First-principles data

otherwise H-covered Si(111), gain peak (mostly the Si-H stretch of SiH bonded to three Si) in the infrared difference spectrum (after less before, reacting groups only, field normal to the surface, 20 cm-1 line width) of the step SiH4(g) → SiH3* + H* (at two neighbouring top atoms (bare Si and bare Si)), 1.2 nm² cell by r²SCAN+rVV10 (remark: the product may have lower forms) -> harm. freq. 2145 1/cm
SiO2 (amorphous, surface OH: 4.1 nm⁻²), band of the C-H stretch of CH bonded to two C and Hf (5 modes per cell) at the reacting site after the step O-H* + O-Hf(C5H5)(NMe2)2* → (O)2Hf(C5H5)(NMe2)* + HNMe2 (earlier: HfCp(NMe2)3 binds at O-H and loses NMe2 as HNMe2), lateral cell size 1.5 nm² by r²SCAN+rVV10 (remark: such values missed their lab check in r2SCAN+rVV10; one small patch, and a learned potential made the glass; the product may have lower forms) -> intensity-weighted harmonic frequency ΣI_iω_i/ΣI_i 3222 1/cm, 0→1 transition wavenumber (Morse oscillator estimate) 3098 1/cm, ν̃_harm with H replaced by ²H 2394 1/cm